According to HSE06@PBE, a (0001)-oriented surface of K3P (space group P6_3/mmc) (20.3-Å-thick slab) has an IP of 2.56 eV.